First-principles data

| Formula | System | Functional | Remark | Energy (enthalpy) relative to Ab Bc stacking [meV per unit cell] | Vertical distance between the nearest atomic planes of adjacent layers [Å] |
|---|---|---|---|---|---|
| parallel bilayer of BN in Ab Ab stacking | at 1 GPa vertical pressure, sites listed from the bottom up, capitals for anions | DFT-LDA | not checked against measurements | 37.55 | 3.446 |